crystal  symmetry  case  functional  result
tetragonal CaHf(AsO4)2  I-4m2, tetragonal  at 300 kelvin  r²SCAN  force from third-order IFCs as % of that from second-order IFCs at classical thermal displacements 14; percent 4-phonon contribution to τ⁻¹ of heat-carrying phonons 5; percentage contribution of tunneling to thermal conductivity 4
BaHgS2  Pmc21  electrons  HSE06+SOC  absolute Seebeck coefficient S(T = 300 K) at doping level N = 1e+18 cm⁻³ -372 μV K⁻¹; absolute Seebeck coefficient S(T = 300 K) at doping level N = 1e+19 cm⁻³ -184 μV K⁻¹; absolute Seebeck coefficient S(T = 300 K) at doping level N = 1e+20 cm⁻³ -55 μV K⁻¹
monoclinic palladium disulfide (PdS2)  C2/m, monoclinic  at 300 kelvin  r2SCAN+rVV10  upper cut-off frequency enclosing 50% of the integrated spectral thermal conductivity κ(ω) for 100 nm grains 83 cm⁻¹; upper cut-off frequency enclosing 90% of the integrated spectral thermal conductivity κ(ω) for 100 nm grains 157 cm⁻¹
hexagonal sodium niobium selenide NaNbSe2  P6_3/mmc, hexagonal  at 300 kelvin  r²SCAN  v_median of heat carriers along the axis of smallest κ 1.2 km s⁻¹; median phonon scattering time for heat-carrying modes in the direction of poorest heat conduction 6.8 ps